Computed values

formula, space group, case, theory, remark, result
reaction Ru(Me-amd)2(CO)2* → Ru(Me-amd)(CO)2* + Me-amd* on Ru(10-11), -, "Me-amd: N,N'-dimethylacetamidinate", harmonic transition-state theory on RPBE//rev-vdW-DF2, "a lower path, on which other bonds change too, may exist", log10 of the reaction probability per incident gas molecule at 300 °C -1.4
monoclinic gallium oxide, -, "Co incorporated on the Ga sublattice, 6-fold O-coordinated Ga site, mean distance 2.00 Å, total magnetic moment 1 μB for q = +1 and 0 μB for q = 0", r2SCAN + one-dimensional multiphonon theory with HSE06 coupling, "the spin is unsure; a lower electronic state was found; the host also self-traps holes; from an extrapolated curve; such values missed their lab check badly, and real capture can be far faster", "direct multiphonon hole capture cross-section at room temperature, charge state 0 2.3e-16 cm²"
amorphous Ta3N5 network, -, "reaction Ta-N + H2 → Ta-H + H-N of one molecule with one Ta-N bond, before the molecule is introduced, representative 2.15 Å Ta–N bond, attacked Ta with 6 N neighbours, leaving N with 4 Ta at 77°, 103°, 163° to the bond", r2SCAN+rVV10, a learned potential made the glass, Bader effective charge of the Ta being attacked 2.56 e; atoms-in-molecules (AIM) net charge of the leaving nitrogen -1.60 e
amorphous Si4O5N2, -, "reaction Si-O + HCl → Si-Cl + H-O of one molecule with one Si-O bond, at one 1.62 Å bond picked as typical, with the attacked Si bonded to 3 O and 1 N, and the leaving O to 2 Si at an angle of 124° to the bond, in the product", r2SCAN+rVV10, a learned potential made the glass; the attacked bond doesn't fully break, Si–O distance (attacked atom to leaving atom) 1.88 angstrom; r(Si_attacked–Cl_molecule) 2.19 angstrom; d(Cl_molecule–H_transferred) 3.46 angstrom; distance of the transferred hydrogen atom from the leaving oxygen atom 0.98 angstrom
Sb on Ni's site in amorphous Ni50Zr50, -, mean over sites, r2SCAN meta-GGA, not checked against measurements; a learned potential made the glass; only 1 site gave a value; sites were chosen for an easy hop of the host's atom, "binding energy with an adjacent nickel vacancy, positive when binding is favorable 0.03 eV; migration barrier into a neighboring Ni vacancy 0.60 eV"
amorphous In2O3, -, "O atom (bonded to 4 In; 3.74 Å from the defect) at interstitial H (charge -1; as a hydroxyl; nearest metals In at 2.5 Å, In at 2.6 Å, In at 2.7 Å, In at 2.8 Å and In at 2.9 Å)", r2SCAN meta-GGA, "such values missed their lab check; a learned potential made the glass; it may ionize in a larger cell; metals trap two of the electrons, and in HSE06 such forms are almost never as stable as charge +1; includes a lasting rearrangement of the glass", ¹⁷O quadrupolar coupling constant C_Q 2.40 MHz; EFG asymmetry parameter η 0.55
Ni(PF3)4 on Ni/Si-terminated NiSi(111) in the presence of preadsorbed chlorine (5.2 × 10¹⁴ atoms/cm²), -, cell cross-section 1.54 nm^2, optB88-vdW//rev-vdW-DF2, the same calculation in rev-vdW-DF2 missed its lab check on clean surfaces; the search may have missed a lower arrangement of the layer, "adsorption energy ΔE_ads (exothermic negative) -0.77 eV; E_ads − E_ads(clean surface), positive if weaker -0.03 eV"
Mn solute at the Ir(111)∥bcc-Ta(110) CSL interface, -, "0.77 nm² of interface per solute atom, supercell with 6:5 surface cells, rotation angle 19.5°, in-plane strains in Ta of 0.8% and -1.3%", RPBE, "the same calculation in r2SCAN missed its lab check; an idealized interface, with no sites tried inside the Ta; the conductor would break within itself first", "solute-induced change in the work of separation per solute atom in the Rice-Wang model, solute on the Ta side after fracture (negative = embrittling) 1.03 eV"
zinc-blende ZnSe, F-43m, "Cl on Se's site next to interstitial H, charge 0, atom: Cl with 4 Zn at 2.37 to 2.94 Å, part of the defect", r2SCAN meta-GGA, -, QTAIM atomic charge of Cl in the ground state -0.68 e
reconstructed OH-terminated amorphous Al2O3 surface with 3.6 HF/nm² added, -, "recoil ejection of AlF from the surface, collective kick of the AlF unit (shared ligands in) along the surface normal, outward, 5 Al–O and 1 F–Al bonds to the surface, Al at −3.63 Å relative to the highest atom, 1.11 nm² cell, 0 K", r2SCAN molecular dynamics, not checked against measurements; a learned potential made the glass, estimated outward kinetic energy Ek retained by AlF(OH) after ejection by a recoil of 24.94 eV 1.22 eV
wurtzite gallium nitride, "P63mc, No. 186", "Mn incorporated on the Ga sublattice neighboring Si incorporated on the Ga sublattice, charge 0, spin 5/2, about Cs symmetry, nucleus: Mn with 4 N at 2.07 to 2.13 Å, part of the defect and with the most spin", r2SCAN on HSE06 geometries, -, Voronoi spin population of the atom 4.487 electrons
F-43m 3C-SiC with Zn impurities filling 6.25% of the C sites (N_Zn = 3.0×10²¹ cm⁻³), -, "periodic dopants in charge state q = 0, undoped lattice parameters from r2SCAN, w/o SOC", LAK on r2SCAN geometries, not checked against measurements; the valence band edge is ill-defined, mean energy of the minority-spin Zn p level in the conduction band (above the valence band edge) 2.15 eV; bottom of the minority-spin Zn p level in the conduction band (above the valence band edge) 1.98 eV; top of the minority-spin Zn p level in the conduction band (above the valence band edge) 2.40 eV; filling of the minority-spin Zn p level in the conduction band 0.0 %; share on Zn of the minority-spin Zn p level in the conduction band 28 %
HfZrO4, Pc, "Sr on Hf's site next to Ti on Hf's site, polar orthorhombic phase, Hf and Zr in alternate (001) planes, charge -1, spin 1/2, about C1 symmetry", HSE06 hybrid DFT, this charge is never the stable one, total spin population on the Hf atoms -0.02 electrons; total spin population on the O atoms 1.00 electrons; total spin population on the Sr atoms 0.02 electrons; total spin population on the Ti atoms 0.00 electrons; total spin population on the Zr atoms -0.01 electrons
gaseous Mn(SiH3)(CO)4, -, name: tetracarbonyl(silyl)manganese, ωB97M-V without VV10//ωB97X-D3(BJ), not checked against measurements, mean static electronic polarizability ⟨α⟩ 18.1 Å³
partially F-terminated AlN(0001) (three F to every four top Al atoms), -, "surface F atom (bonded to Al; level with the adsorbate-free surface's top heavy atom; F-Al 1.66 Å; one of 2 alike) beside reacted SiMe3Cl (split into C3H9Si (on F) and Cl (on Al)), coverage = 1.00/nm2", r2SCAN on r2SCAN+rVV10 geometries, the slab has an unscreened polarization field; other products may be lower, "Q_Bader of F (ground state) -0.86 e; QTAIM charge of F in the presence of the core hole, including the hole's charge -0.02 e; range (max − min) of F 1s shifts over like atoms in the initial-state approximation 0.14 eV"
reaction Cu(CH3C(O)CHC(CH2)O)(acac)* → Cu(acac)* + CH3C(O)CHC(CH2)O* on Al/Cu-terminated η2-CuAl(001) (axes b < c < a), -, acac: acetylacetonate, RPBE//rev-vdW-DF2, -, activation barrier relative to the adsorbed reactant 0.89 eV
Al6Re, "Cmcm, No. 63", "interstitial O atom neighboring an Al-site vacancy, vacancy on the 8f Al site, in a hole beside the vacant site", RPBE, not checked against measurements, "formation energy relative to that of another arrangement of the same pair -0.08 eV; ΔEf relative to the most stable O site (Al-rich limit set by E_f = 0 for a native defect) 1.33 eV; ΔEf relative to the most stable O site (Re-rich limit set by E_f = 0 for a native defect) 0.91 eV; defect formation energy relative to the lowest-energy O site, with chemical potentials halfway between their extremes 1.12 eV"
HfSiO4 (hafnium silicate), "I41/amd, No. 141", "antisite Si on the Hf sublattice neighboring an interstitial H atom, charge 0, spin 1/2, about C1 symmetry, nucleus: Si with 3 O at 1.68 to 1.74 Å, part of the defect and with the most spin", r2SCAN on HSE06 geometries, this charge is never the stable one, Voronoi spin population of the atom 0.560 electrons
Ti, P63/mmc, Ti vacancy at the I2 stacking fault on (0001), r2SCAN meta-GGA, this method probably overstates the magnetism, relaxation volume Ω_rel in the bulk-like region distant from the fault -6.4 Å³
amorphous InGaZnO4, -, "O atom (bonded to 3 Ga; 3.51 Å from the defect) at an O vacancy holding one H (charge -1; as H on metal; the missing O was bonded to 3 In; nearest metals In at 1.7 Å, In at 1.8 Å, In at 2.2 Å, Zn at 3.1 Å and In at 3.2 Å)", HSE06 on r2SCAN geometries, "such values missed their lab check; a learned potential made the glass; it may ionize in a larger cell; metals trap two of the electrons, and in HSE06 such forms are almost never as stable as charge +1", ¹⁷O quadrupolar coupling constant C_Q 6.18 MHz
δ-ZnCl2(100), -, "ligand transfer Cl* + Hacac → acac* + HCl, which hands acac to a top Zn atom (originally bonded to 4 Cl), 1.82 nm² cell", RPBE//r2SCAN+rVV10, not checked against measurements; the product has a lower form, ΔEr from isolated reactants to desorbed products 1.48 eV; reaction energy of the product desorption step -0.28 eV
near-interfacial O_i defect in an a-HfO2/a-InGaZn4O7 stack, -, "0.1 Å into amorphous InGaZn4O7 from interface 2, bonded to 2 O at charge +2 and to 1 Ga + 1 Hf + 1 Zn at charge -2", TASK, one site in one model; the same calculation in HSE06 missed its lab check, U_eff = E(q+1) + E(q−1) − 2E(q) at q = +1 1.83 eV; U_eff = E(q+1) + E(q−1) − 2E(q) at q = 0 -0.04 eV
cubic La2O3, Ia-3, "Zr on La's site, on the 8a site with 6 O neighbours at a mean 2.45 Å", r2SCAN meta-GGA, this charge state isn't settled, "shortest Zr–O separation, defect charge +1 2.17 angstrom; off-centre displacement of the Zr atom at charge +1 0.00 angstrom; shortest Zr–O separation, defect charge -1 2.12 angstrom; off-centre displacement of the Zr atom at charge -1 0.33 angstrom"
GaAs (gallium arsenide), "F-43m, No. 216", "vacancy on the As sublattice at the As core of the vacancy-type Frank partial, partial with b = 1/3⟨111⟩ bounding a (111) stacking fault, ξ ∥ ⟨110⟩, lowest-energy core of those found, 1 defect per 16.0 Å of line length", HSE06 on r2SCAN geometries, "the same calculation in r2SCAN missed its lab check in Si; includes the potential of a charged line, which depends on the cell; may include the metastable core's own relaxation", binding energy to the dislocation (positive = attractive) at a Fermi level 0.26 eV above the VBM 2.92 eV; binding energy to the dislocation (positive = attractive) at a Fermi level 1.22 eV above the VBM 2.65 eV
Fe_3/1T-PtSe2 (monolayer), -, -, r2SCAN+rVV10, "this method missed its lab check; reactions weren't searched for, so a lower one may exist", relative energy of the surface-bond-cleaving geometry versus the lowest-lying intact geometry -4.05 eV
reaction Al(CH3)2Cl* → Al(CH3)Cl* + CH3* on Al/Ir-terminated IrAl(110) precovered with 9.8 F per nm², -, cell cross-section 1.02 nm^2, optB88-vdW//rev-vdW-DF2, "the same calculation in rev-vdW-DF2 missed its lab check on clean surfaces' barriers; the layer has a lower arrangement that the search missed; the barrier may be too high, as the path starts above the reactants' lowest state; the saddle has no imaginary mode on a rigid slab; the surface itself rearranges; the layer rearranges into a higher form than its reference, and a lower one may exist; the search may have missed a lower arrangement of the layer; may include a further rebuilding of the surface; an earlier saddle may be higher; the clean surface's value is doubtful; further bonds break past the saddle", "change in apparent activation energy relative to the clean surface, both measured from the gas phase -0.21 eV"
adsorbate-free Ta(110) surface, -, "ordered monolayer of the phosphonic acid C18H39O3P (R-PO(OH)2 → RPO3* + H2, R = octadecyl), 3.72 molecules per square nanometre, with 2 in the computational cell", rev-vdW-DF2, this kind of calculation missed its lab check; such changes were mostly too negative, change in work function after coating (Δφ) -2.66 eV
bimolecular gas-phase exchange MoH(O)2Cl + BH3 → MoH2(O)2 + BH2Cl, -, -, collision-limit rate theory on ωB97M-V//ωB97X-D3(BJ), "not checked against measurements; no saddle was found, and the real rate may be far lower; the pair may be trapped as a complex", "log10 per-collision reaction probability (upper bound, 100 °C, high-pressure limit) -6.5; log10 per-collision reaction probability (upper bound, 200 °C, high-pressure limit) -5.1; log10 per-collision reaction probability (upper bound, 300 °C, high-pressure limit) -4.2; log10 per-collision reaction probability (upper bound, 400 °C, high-pressure limit) -3.6"
orthorhombic Hf0.5Zr0.5O2 between TiN(111) electrodes, -, O atom (bonded to 2 Zr at 1.99 to 2.15 Å and 1 Ti at 2.09 Å; 3.0 Å from the defect's centre; 1.9 Å into the orthorhombic Hf0.5Zr0.5O2 from the electrode's outer plane that the polarization points towards) at interstitial H (1.8 Å into the orthorhombic Hf0.5Zr0.5O2 from the electrode's outer plane that the polarization points towards) in a stack, LAK ΔSCF on r2SCAN geometries, atoms' shifts narrowly missed their lab check; one small model of the interface; the stack's own moments are left out; the shift's zero is unsure by a few tenths of an eV, O 1s core-level shift vs. the average line 3–5.5 Å from the metal in pristine orthorhombic Hf0.5Zr0.5O2 -1.03 eV
Br* + SiH4* → HBr* + SiH3* on Si-terminated Mo5Si3(110), -, -, optB88-vdW//rev-vdW-DF2, the same calculation in rev-vdW-DF2 missed its lab check, ΔE‡ from the separately adsorbed reactants 1.84 eV
OH⁻-mediated Ti–O bond cleavage in the Ti(OH)3-OSi(OH)3 cluster model of titanium silicate in aqueous solution, -, "3 additional explicit water molecules, 1 M etchant, hydrolysis", PBE0-D3(BJ)/SMD//B3LYP-D4, "this method missed its lab check; the change with temperature is unreliable; the vibrations don't confirm a saddle; the metal has fewer neighbors than in many solids, so may react far more easily than its film; the metal may hold too few waters; ωB97M-V's barriers on metals are below measured ones; forms with a further bridge, which can be much lower, were left out", log10(k_Eyring/s⁻¹) per bond at 80 °C with 1 mol/L etchant 7.1
ligand-exchange intermediate for TaH2Br3(g) + AlH3(g) → TaH3Br2(g) + AlH2Br(g), -, "2S+1 = 1, both reactant-side and product-side bonds present", ωB97M-V//ωB97X-D3(BJ), not checked against measurements, enthalpy at 298 K with respect to the infinitely separated reactants -130.8 kJ/mol